According to r²SCAN, tetragonal AlZn4Ba2Si3 in P-4m2, tetragonal has a formation energy of -0.32 eV atom⁻¹. According to r²SCAN, orthorhombic RhNiGe in Pnma, orthorhombic has an average Bader charge of Ni of -0.03 e, an average Bader charge of Rh of -0.27 e and an average Bader charge of Ge of 0.30 e. According to r²SCAN shifted to the HSE06 gap, monoclinic PaMg2K3O6 in C2/m, monoclinic has an optical absorption edge at 1 μm⁻¹ (direct transitions only) of 5.63 eV, a calculated blueshift of the absorption onset from the bandgap of 0.38 eV, an optical absorption edge at 10 μm⁻¹ (direct transitions only) of 6.62 eV, an α at 589 nm (direct transitions only) of 0.00 per μm and a maximum theoretical PV efficiency for a 0.5-micrometer-thick absorber (direct absorption only) of 0.0 %. According to r²SCAN+U, monoclinic CeAgCsBr5 in C2/c, monoclinic has a calculated direct band gap of 2.11 eV. At the r²SCAN+rVV10 level, orthorhombic Sn2AuSb2 in Pbam, orthorhombic shows a shortest Au–Sn bond length of 2.76 Å and a shortest Au–Sb bond length of 2.86 Å. At the r²SCAN level, rhombohedral ScY3Na4S8 in R-3m, rhombohedral shows an energy separation between the two highest valence bands of 0.00 eV. At the r²SCAN level, Zn2Ga4Al5 in P-1 shows a zinc 3d density of states at the Fermi energy per eV per zinc atom of 0.013, a gallium 4s density of states at the Fermi energy per eV per gallium atom of 0.095, a gallium 4p density of states at the Fermi energy per eV per gallium atom of 0.25 and an aluminum 3p density of states at the Fermi energy per eV per aluminum atom of 0.23. According to r²SCAN, monoclinic Rh2K2GeO6 in C2/m, monoclinic has an atomic volume of 13.2 A^3/atom. According to r²SCAN, monoclinic Pt4Sr3Ge2 in C2/m, monoclinic has an elastic stiffness constant C46 of -6.5 GPa. At the r²SCAN+rVV10 level, orthorhombic EuKBr3 in Cmcm, orthorhombic shows a magnetic moment of 1.40 μB per atom. At the r²SCAN level, orthorhombic Zn4Mg9Ca11 in Cmmm, orthorhombic shows a maximum ρλ over the transport axes of 23.0 ×10⁻¹⁶ Ω m². According to r²SCAN, tetragonal Co5HfY4 in P4/mmm, tetragonal has a largest on-site spin moment (sphere-integrated) of 1.42 Bohr magnetons.